According to r2SCAN meta-GGA, a Zn_{Al} center in B3 aluminium phosphide (in the q = -1 charge state) has an off-centre shift of zinc relative to the lattice site of 0.00 Å.